Calculated properties

Calculations on solute Re atoms in copper dialuminide (space group I4/mcm) (rich limits set by the pure elements or spontaneous vacancies, ignoring other compounds) with PBEsol on r2SCAN geometries (remark: the same calculation in r2SCAN missed its lab check) yield an activation energy for Al-vacancy-mediated diffusion at equilibrium under Cu-rich conditions, referenced to the most stable site of 2.59 eV and an equilibrium activation energy for diffusion by the Al vacancy mechanism, relative to its most stable site (Al-rich limit) of 3.64 eV.